Simulation summary

At the GGA-PBEsol level, C at the Σ7 (21-30)[0001] symmetric tilt grain boundary in hcp Ru (one solute atom per 0.61 nm²) (remark: only its sign in r2SCAN was checked against measurements; the host has moments that may be an artifact) shows a Rice-Wang change in work of separation per solute atom, solute at its most stable site on either fracture surface (negative if embrittling) of -0.36 eV.

At the r2SCAN meta-GGA level, B at the Cu(111)/Ru(0001) coincidence interface (one solute atom per 0.72 nm², with Ru strained -2.7% and -2.7% to fit a 13:12 surface-cell match at 16.1° rotation) (remark: this method missed its lab check; an idealized interface, with no sites tried inside the Ru; the conductor would break within itself first) shows a Rice-Wang ΔW_sep per solute, solute retained on the cleaved Ru surface (< 0 embrittling) of 0.13 eV and a ΔW_sep (solute on the Ru fracture surface) of 0.03 J/m².

At the RPBE level, Sn at the Σ7 [-111] symmetric tilt boundary with a (321) boundary plane in bcc Mo (solute coverage of one atom per 0.93 nm²) (remark: only its sign in r2SCAN was checked against measurements) shows a Rice-Wang ΔW_sep per solute, no solute migration to a better surface site after cleavage (< 0 embrittling) of -1.17 eV.

According to r2SCAN meta-GGA, Ta at the Cu(111)/TiN(111) coincidence interface with N-terminated TiN (A = 0.66 nm² per solute, coincidence lattice of 4:3 surface meshes, azimuthal rotation 30°, TiN strained by -2.4% and -2.4%) (remark: this method missed its lab check; an idealized interface, with no sites tried inside the TiN; the two sides sheared, so it depends on the coverage) has a free-surface minus interface segregation energy per solute atom (Rice-Wang, negative = embrittling), with the solute on the TiN fracture surface of -0.95 eV and a ΔW_sep (solute on the TiN fracture surface) of -0.23 J/m².

According to RPBE, Co solute atom at the [001] symmetric tilt Σ5 (210) grain boundary in face-centred cubic Rh (solute coverage of one atom per 0.81 nm²) (remark: only its sign in r2SCAN was checked against measurements) has a Rice-Wang change in work of separation per solute atom, solute at its most stable site on either fracture surface (negative if embrittling) of 0.04 eV.

At the RPBE level, S at the Σ5 (310)[001] symmetric tilt grain boundary in fcc Ag (one solute atom per 1.07 nm²) (remark: only its sign in r2SCAN was checked against measurements) shows a Rice-Wang ΔW_sep per solute, no solute migration to a better surface site after cleavage (< 0 embrittling) of -0.78 eV.

According to GGA-PBEsol, S at the Σ5 (001) twist grain boundary in fcc Cu (one solute atom per 0.64 nm²) (remark: only its sign in r2SCAN was checked against measurements) has a Rice-Wang change in work of separation per solute atom, solute at its most stable site on either fracture surface (negative if embrittling) of -1.95 eV.

At the r2SCAN meta-GGA level, interstitial N at the Σ3 (112)[1-10] symmetric tilt grain boundary in L12 Al3Sc (solute coverage of one atom per 1.64 nm²) (remark: not checked against measurements; the host has moments that may be an artifact; the cut leaves faces that lie above the crystal's plain ones) shows a Rice-Wang change in work of separation per solute atom, solute at its most stable site on either fracture surface (negative if embrittling) of -0.41 eV, a work of separation with solute minus that without, per area (solute at the most stable site of either fracture surface) of -0.04 J/m² and a free surface segregation energy E_seg (bulk Al3Sc interstitial reference, solute in its lowest-energy site on either fracture surface, exothermic negative) of -1.39 eV.

According to GGA-PBEsol, Cl substituting for Ni at the coincidence interface of Pnma NiSi(010) with Ta-terminated WC-type TaN(0001) (A = 1.42 nm² per solute, coincidence lattice of 5:19 surface meshes, azimuthal rotation 7.4°, TaN strained by 3.5% and -3%) (remark: the same calculation in r2SCAN missed its lab check; an idealized interface, with no sites tried inside the TaN; the conductor would break within itself first) has a free-surface minus interface segregation energy per solute atom (Rice-Wang, negative = embrittling), with the solute on the NiSi fracture surface of -3.57 eV.

According to RPBE, Mg at the coincidence-lattice interface between Cu(111) and Si-terminated 3C-SiC(111) (A = 0.72 nm² per solute, coincidence lattice of 13:9 surface meshes, azimuthal rotation 13.9°, SiC strained by -1.4% and -1.4%) (remark: the same calculation in r2SCAN missed its lab check; an idealized interface, with no sites tried inside the SiC; the conductor would break within itself first; includes a transfer of charge that parted faces wouldn't have) has a free-surface minus interface segregation energy per solute atom (Rice-Wang, negative = embrittling), with the solute on the SiC fracture surface of -0.83 eV.

According to GGA-PBEsol, hydrogen impurity at the CSL Σ9 (221)[1-10] symmetric tilt boundary in fcc iridium (solute coverage of one atom per 0.89 nm²) (remark: only its sign in r2SCAN was checked against measurements) has a Rice-Wang ΔW_sep per solute, no solute migration to a better surface site after cleavage (< 0 embrittling) of -0.66 eV.

According to RPBE, chlorine at the coincidence-lattice interface of copper (111) with the aluminum-terminated (0001) face of α-phase Al2O3 (A = 0.72 nm² per solute, coincidence lattice of 13:4 surface meshes, azimuthal rotation 13.9°, Al2O3 strained by -4.2% and -4.2%) (remark: the same calculation in r2SCAN missed its lab check; an idealized interface, with no sites tried inside the Al2O3; the cell's two interfaces act on each other across the thin layer; the fracture surfaces are metastable) has a Rice-Wang ΔW_sep per solute, solute retained on the cleaved Cu surface (< 0 embrittling) of -2.82 eV.

According to GGA-PBEsol, substitutional Si on Sc sites at the Al3Sc(111)/O-terminated α-quartz SiO2(0001) coincidence interface (A = 0.87 nm² per solute, coincidence lattice of 3:4 surface meshes, azimuthal rotation 30°, SiO2 strained by 1.7% and 1.7%) (remark: the same calculation in r2SCAN missed its lab check; an idealized interface, with no sites tried inside the SiO2; the partner has distorted; a lower structure may exist; the conductor would break within itself first; the fracture surfaces are metastable; the bare oxygen-rich face may have a lower form) has a free-surface minus interface segregation energy per solute atom (Rice-Wang, negative = embrittling), with the solute on the Al3Sc fracture surface of -0.40 eV.

At the RPBE+D4 level, O at the coincidence interface of Rh(111) with two sheets of graphene (one solute atom per 0.81 nm², matched at 13:16 surface cells, rotated by 13.9°, graphene strained by -1.6% and -1.6%) (remark: the same calculation in r2SCAN missed its lab check; an idealized interface, with no sites tried inside the graphene) shows a Rice-Wang strengthening energy per solute atom (negative if embrittling) with the solute on the graphene fracture surface of 2.66 eV.

According to r2SCAN meta-GGA, interstitial nitrogen at the Σ = 9 (221)[1-10] symmetrical tilt grain boundary in NiAl with the CsCl structure (solute coverage of one atom per 0.74 nm²) (remark: not checked against measurements; may not be fully relaxed; the cut leaves faces that lie above the crystal's plain ones) has a Rice-Wang ΔW_sep per solute, no solute migration to a better surface site after cleavage (< 0 embrittling) of -0.22 eV, a segregation-induced change in ideal work of fracture per unit area, solute staying at its as-cleaved site of -0.05 J/m² and a free-surface segregation energy of an interstitial solute in bulk NiAl, solute at its post-cleavage position without relocation (negative if favourable) of -1.58 eV.

At the r2SCAN meta-GGA level, interstitial H at the coincidence interface of B20 CoSi(001) with TiN(001) (one solute atom per 0.77 nm², matched at 4:9 surface cells, rotated by 0°, TiN strained by -2.4% and -2.4%) (remark: this method missed its lab check; an idealized interface, with no sites tried inside the TiN; the host has moments that may be an artifact; the interface was relaxed in a higher electronic state) shows a free-surface minus interface segregation energy per solute atom (Rice-Wang, negative = embrittling), with the solute on the TiN fracture surface of -0.04 eV and a ΔW_sep (solute on the TiN fracture surface) of -0.01 J/m².